First-principles data

At the HSE level, Al(Ge)–F(O) in α-quartz germanium oxide (charge -1, spin 1/2, about C1 symmetry, nucleus: Ge with 3 O at 1.79 Å, with the most spin) (remark: this charge is never the stable one; the isotropic part lacks core polarization) shows an isotropic ⁷³Ge hyperfine constant of -862 MHz and a ⁷³Ge axial hyperfine parameter b (defined by A∥ = a + 2b) of -17.1 MHz.
According to r²SCAN on HSE06 geometries, a Mn(Ge) center in diamond-cubic germanium (Fd-3m) (at the measured lattice, charge -2, spin 5/2, about Td symmetry, nucleus: Ge with 3 Ge at 2.43 to 2.44 Å and 1 Mn at 2.46 Å, 2.46 Å from the atom with the most spin, mean of 4 alike) (remark: the isotropic part lacks core polarization) has an isotropic ⁷³Ge hyperfine constant of 2.89 MHz and a ⁷³Ge axial hyperfine parameter b (defined by A∥ = a + 2b) of 0.20 MHz.
According to PBEsol on HSE06 geometries, F(O)–Ge(Zr) in monoclinic zirconium oxide (P2_1/c) (charge 0, spin 1/2, on the O site with 3 Zr at a mean 2.09 Å, about C1 symmetry, nucleus: Ge with 4 O at 1.83 to 2.23 Å, part of the defect and with the most spin) (remark: this charge is never the stable one; the isotropic part lacks core polarization) has an isotropic ⁷³Ge hyperfine constant of -999 MHz and a ⁷³Ge axial hyperfine parameter b (defined by A∥ = a + 2b) of -11.4 MHz.
According to r²SCAN on HSE06 geometries, Sn on Ge's site next to a vacancy of Si in zinc-blende SiGe (F-43m) (an ordered alloy, charge 0, spin 1, about C3v symmetry, nucleus: Ge with 4 Si at 2.39 to 2.41 Å, 4.01 Å from the atom with the most spin, mean of 6 alike) (remark: the ground state is unsure; probably depends on the cell's size; the isotropic part lacks core polarization) has an isotropic ⁷³Ge hyperfine constant of -2.61 MHz and a ⁷³Ge axial hyperfine parameter b (defined by A∥ = a + 2b) of -0.90 MHz.
According to r²SCAN on HSE06 geometries, Ge(C)–O(C) in cubic diamond (carbon) (charge -1, spin 1/2, about C1 symmetry, nucleus: Ge with 1 O at 1.71 Å and 4 C at 1.81 to 2.24 Å, part of the defect, 2.57 Å from the atom with the most spin) (remark: the isotropic part lacks core polarization) has an isotropic ⁷³Ge hyperfine constant of 6.17 MHz and a ⁷³Ge axial hyperfine parameter b (defined by A∥ = a + 2b) of 0.41 MHz.
At the PBEsol on HSE06 geometries level, Ge(Al)–Ge(Al) in corundum (aluminium oxide) (charge +1, spin 1/2, about C3 symmetry, nucleus: Ge with 6 O at 1.87 to 1.94 Å, part of the defect, 2.84 Å from the atom with the most spin) (remark: this charge is never the stable one; the isotropic part lacks core polarization) shows an isotropic ⁷³Ge hyperfine constant of 1.12 MHz and a ⁷³Ge axial hyperfine parameter b (defined by A∥ = a + 2b) of -0.14 MHz.
At the HSE level, Ge(Si)–P(Si) in beta-trisilicon tetranitride (P6_3/m) (charge 0, spin 1/2, about C1 symmetry, nucleus: Ge with 4 N at 1.86 to 2.02 Å, part of the defect and with the most spin) (remark: this charge is never the stable one; the isotropic part lacks core polarization) shows an isotropic ⁷³Ge hyperfine constant of -678 MHz and a ⁷³Ge axial hyperfine parameter b (defined by A∥ = a + 2b) of -11.9 MHz.
According to PBEsol on HSE06 geometries, Ge(Ga)–N(i) in wurtzite gallium mononitride (charge +1, spin 1/2, about C1 symmetry, nucleus: Ge with 4 N at 1.80 to 1.88 Å, part of the defect, 2.66 Å from the atom with the most spin) (remark: the isotropic part lacks core polarization) has an isotropic ⁷³Ge hyperfine constant of -18.0 MHz and a ⁷³Ge axial hyperfine parameter b (defined by A∥ = a + 2b) of -2.15 MHz.